Relaxed structures from a DFT study of one Ca atom on free-standing monolayer 1H-WS2 with a vacancy of one W and all its six S neighbours

They can include metastable forms and reference structures, such as a clean host or a free molecule. Learned potentials proposed many of the starting structures, and made any amorphous part.

A slab (CaS48W26, net moment 2 μB), relaxed in r2SCAN+rVV10:
75
Lattice="14.2655 8.2362 0 -14.2655 8.2362 0 0 0 17" pbc="T T F"
S -1.547 4.536 6.916
S 1.545 4.535 6.92
S -9.558 7.293 6.921
S 9.561 7.268 6.928
S -0.001 7.363 6.949
S 6.384 12.776 6.949
S -3.182 12.869 6.928
S 3.162 12.851 6.916
S -4.692 4.489 6.969
S 4.695 4.499 6.973
S -6.335 7.289 6.959
S -3.155 7.329 6.959
S 3.153 7.329 6.959
S 6.338 7.287 6.962
S -11.352 9.909 6.97
S 11.365 9.878 6.97
S -8.014 10.039 6.973
S 8.021 10.035 6.971
S -4.778 10.068 6.962
S 4.778 10.062 6.959
S -1.557 10.152 6.971
S 1.549 10.151 6.969
S -6.391 12.774 6.961
S -0.021 13.126 6.97
W -1.36 2.765 8.47
W 1.363 2.76 8.476
W -6.297 5.445 8.513
W 6.294 5.446 8.523
W -3.135 5.466 8.504
W 0 5.493 8.495
W 3.131 5.468 8.507
W -11.186 8.023 8.477
W 11.187 7.974 8.49
W -7.957 8.201 8.507
W -4.757 8.227 8.518
W 4.755 8.226 8.518
W 7.956 8.203 8.513
W -1.577 8.282 8.516
W 1.575 8.283 8.513
W -9.657 10.888 8.512
W 9.661 10.881 8.517
W -6.394 10.95 8.523
W -3.176 11.012 8.513
W 3.174 11.011 8.504
W 6.391 10.952 8.516
W -0.005 11.149 8.517
W -4.784 13.701 8.515
W 4.765 13.712 8.495
W -1.758 13.924 8.49
W 1.722 13.899 8.47
Ca -0.02 16.451 9.908
S 11.461 9.843 10.046
S -0.003 13.226 10.046
S -4.682 4.495 10.062
S -1.531 4.511 10.057
S 1.53 4.509 10.06
S 4.678 4.497 10.065
S -9.588 7.293 10.06
S -6.346 7.29 10.07
S -3.152 7.316 10.069
S -0.001 7.344 10.065
S 3.148 7.319 10.07
S 6.341 7.294 10.075
S 9.577 7.287 10.071
S -11.447 9.855 10.053
S -8.025 10.026 10.066
S 8.021 10.031 10.063
S -4.77 10.068 10.075
S 4.768 10.071 10.069
S -1.56 10.154 10.063
S 1.559 10.157 10.062
S -6.386 12.777 10.084
S 6.368 12.786 10.065
S -3.159 12.873 10.071
S 3.148 12.877 10.057

A slab (CaS48W26), relaxed in r2SCAN+rVV10:
75
Lattice="14.2655 8.2362 0 -14.2655 8.2362 0 0 0 17" pbc="T T F"
S -7.871 4.544 6.95
S -1.512 4.567 6.921
S 1.522 4.56 6.925
S -9.556 7.302 6.915
S 9.553 7.262 6.921
S -3.189 12.874 6.925
S 3.164 12.861 6.915
S -2.824 1.63 6.997
S 2.875 1.688 6.976
S -4.673 4.483 6.979
S 4.684 4.502 6.977
S -6.331 7.293 6.959
S -3.148 7.336 6.965
S 3.151 7.339 6.964
S 6.338 7.294 6.965
S 0.003 7.393 6.962
S -8.03 10.046 6.975
S 8.046 10.041 6.979
S -4.78 10.073 6.964
S 4.784 10.072 6.959
S -1.557 10.164 6.977
S 1.55 10.167 6.975
S -6.401 12.773 6.962
S -0.024 13.138 6.976
W -4.576 2.641 8.528
W 4.592 2.66 8.523
W -1.302 2.834 8.499
W 1.308 2.814 8.497
W -9.5 5.485 8.49
W -6.288 5.45 8.516
W -3.128 5.473 8.514
W 0.008 5.535 8.517
W 3.133 5.479 8.517
W 6.288 5.451 8.526
W 11.16 7.946 8.499
W -11.186 8.04 8.466
W -7.959 8.206 8.503
W -4.756 8.234 8.52
W 4.756 8.238 8.52
W 7.962 8.208 8.514
W -1.577 8.301 8.526
W 1.58 8.305 8.524
W -6.402 10.951 8.524
W -3.179 11.019 8.517
W 3.179 11.026 8.503
W 6.401 10.956 8.516
W -0.008 11.165 8.523
W -4.79 13.697 8.517
W -1.784 13.932 8.497
W 1.71 13.903 8.466
Ca -0.021 0.012 10.002
S -9.591 7.299 10.05
S 3.148 12.892 10.05
S -2.715 1.567 10.051
S 2.784 1.613 10.052
S -4.674 4.494 10.064
S 1.531 4.541 10.081
S 4.675 4.503 10.071
S -7.893 4.557 10.061
S -1.522 4.551 10.082
S -6.346 7.296 10.069
S -3.153 7.329 10.075
S 3.154 7.336 10.076
S 6.341 7.302 10.075
S 9.563 7.278 10.082
S 0.004 7.386 10.085
S -8.034 10.027 10.066
S 8.036 10.037 10.064
S -4.776 10.072 10.076
S 4.774 10.084 10.069
S -1.562 10.171 10.071
S 1.564 10.18 10.067
S -6.395 12.776 10.085
S -3.167 12.876 10.081
S -0.006 13.254 10.052

A slab (CaS48W26, net moment 2 μB), relaxed in r2SCAN+rVV10:
75
Lattice="14.2655 8.2362 0 -14.2655 8.2362 0 0 0 17" pbc="T T F"
S -1.549 4.545 6.92
S 1.544 4.546 6.916
S 7.878 4.551 6.948
S -9.564 7.278 6.928
S 9.555 7.305 6.919
S -0.002 7.374 6.948
S -3.165 12.861 6.916
S 3.18 12.88 6.929
S -2.918 1.684 6.969
S -7.877 4.548 6.961
S -4.698 4.51 6.973
S 4.689 4.5 6.969
S -6.342 7.298 6.962
S -3.156 7.339 6.959
S 3.151 7.34 6.958
S 6.331 7.3 6.958
S -11.368 9.887 6.97
S -8.024 10.046 6.971
S 8.01 10.05 6.973
S -4.781 10.073 6.959
S 4.774 10.079 6.962
S -1.553 10.161 6.969
S 1.553 10.162 6.971
S 0.018 13.137 6.971
W -4.612 2.662 8.511
W -1.366 2.769 8.475
W 1.356 2.775 8.469
W -9.484 5.475 8.516
W -6.297 5.457 8.523
W -3.134 5.478 8.507
W -0.003 5.503 8.494
W 3.131 5.477 8.503
W 6.294 5.456 8.513
W 9.498 5.487 8.494
W -11.19 7.983 8.49
W 11.184 8.034 8.475
W -7.959 8.213 8.513
W -4.758 8.236 8.518
W 4.753 8.238 8.518
W 7.954 8.211 8.506
W -1.579 8.293 8.513
W 1.574 8.292 8.516
W -9.664 10.891 8.516
W -6.395 10.963 8.515
W -3.178 11.022 8.503
W 3.172 11.022 8.513
W 6.391 10.96 8.523
W 0.001 11.159 8.517
W -1.726 13.91 8.47
W 1.756 13.935 8.491
Ca -14.244 8.222 9.912
S 2.8 1.616 10.046
S 0 13.238 10.046
S -2.824 1.63 10.051
S -4.681 4.507 10.065
S -1.533 4.518 10.059
S 1.528 4.52 10.056
S 4.679 4.505 10.061
S -7.882 4.55 10.084
S 7.895 4.561 10.064
S -9.58 7.297 10.071
S -6.345 7.305 10.075
S -3.152 7.329 10.07
S 3.149 7.326 10.069
S 6.342 7.3 10.069
S 9.586 7.304 10.059
S -0.003 7.354 10.064
S -8.024 10.042 10.063
S 8.021 10.036 10.065
S -4.771 10.082 10.069
S 4.767 10.078 10.075
S -1.563 10.167 10.062
S 1.556 10.164 10.063
S -3.152 12.888 10.057
S 3.156 12.883 10.071
